Computed values

compound  symmetry  case  method  remark  surface energy [J/m²]
Mg₄Au₃Cu  R3̄m  (112̄0) surface plane, film thickness 4.6 Å  r²SCAN  -  0.9
MgRhCoSi  F4̄3m  (110) surface plane, film thickness 4.1 Å  vdW-DF3-opt2  doubtful: it includes the strain energy of another functional's geometry  1.5
CaPt₂Ga₂  P4/nmm  (100) surface plane, film thickness 4.1 Å  r2SCAN+rVV10  -  1.3
MgY₂Cu₂  P4/mbm  (100) surface plane, film thickness 3.8 Å  SCAN+rVV10  doubtful: it includes the strain energy of another functional's geometry  1.4